Calculated properties

LAK on r²SCAN geometries predicts that AlSb (F-43m) with Ge on 1.56% of the Sb sites (2.7×10²⁰ cm⁻³) (periodic array of neutral dopants, at the undoped r2SCAN+rVV10 lattice, no spin-orbit coupling) (remark: the same calculation in HSE06 missed its lab check) has a computed band-gap change ΔE_g for jellium hole doping of the pure host to the same carrier concentration of 0.007 eV, an optical effective mass m*_opt of the dopant-free host with as many holes and a uniform neutralizing background of 0.406 m_e and a bare plasma energy of the undoped host with the same number of holes in jellium of 0.954 eV.